DFT results

Within r²SCAN with HSE06 band edges, Se on Zn's site in Zn4SeS3 (R3m) (site 3a at 0 0 0.5, in the growth that favours it most) (remark: further charges may be stable) is found to have a defect formation energy at mid-gap of 2.28 eV.
A La_Hf center in ordered Hf0.5Zr0.5O2 (#7) (ordered mixed crystal) was studied in HSE (remark: the host may rearrange around La_Hf(+1); the host may rearrange around La_Hf(+2)), where its trap level E_t − E_v (2+/+) equals 0.40 eV and its trap depth E_c − E_t (2+/+) equals 5.19 eV.
Within DD-RSH-CAM, a H_i center in ZnGa2Se4 (zinc gallium selenide) (#111) is found to have a trap level E_t − E_v (+/-) of 2.19 eV and a trap depth E_c − E_t (+/-) of 0.41 eV.
A V_Te center in ordered Mg0.5Zn0.5Te0.5Se0.5 (#160) was studied in r²SCAN+rVV10 with HSE06 band edges, where its unpaired-electron count n_unp at a net charge of +2 equals 0.00, its unpaired-electron count n_unp at a net charge of 0 equals 0.00, its unpaired-electron count n_unp at a net charge of -1 equals 1 and its unpaired-electron count n_unp at a net charge of -2 equals 0.00.
A V_Al center in Zn3GaAlSe6 (#146) (at the chemical potential limit most favorable to the defect) was studied in r²SCAN with HSE06 band edges, where its defect formation energy at mid-gap equals 1.56 eV.
Within HSE, O on N's site next to interstitial H in beta-Si3N4 (P63/m) (remark: the host may rearrange around O_N–H_i(-4); some electrons of O_N–H_i(-4) may be the host's own; O_N–H_i(-4) may not be converged; the host may rearrange around O_N(-3); some electrons of O_N(-3) may be the host's own) is found to have a binding energy E_b (O_N³⁻ + H_i⁻ → (O_N–H_i)⁴⁻, positive = bound) of -0.63 eV.
Yb2Te5O13 (#2) was studied in r²SCAN+rVV10, where its single-layer electron affinity equals 5.02 eV, its monolayer thickness between outermost atomic centers equals 10.69 Å, its basal spacing of the crystal equals 10.40 Å and its shortest distance between atoms in adjacent layers equals 2.68 Å.
A (010) slab of Na3GeTe3 (#14) (terminated by Na over Te and Na) was studied in r²SCAN+rVV10, where its outward displacement of the outermost Na atoms relative to the slab centre equals -0.41 Å.